DFT results

| crystal | symmetry | system | method | lowest optical phonon at the zone centre (negative if imaginary) [cm⁻¹] |
|---|---|---|---|---|
| lanthanum nickel gallium carbide (La2NiGaC) | P4/mmm | - | PBEsol | 25.92 |
| Ba2CrVSO5 | I4mm | at the lattice parameters of Ba2CrNbSO5 | SevenNet-0 (machine-learned potential) | -185.8 |
| infinite-layer SrCuO2 | P4/mmm | applied [110]–[001] shear of +4.5% | PBEsol | 139.9 |
| MgFePt2 | P4/mmm | +0.5% biaxial strain in the (001) plane | r2SCAN | 77.37 |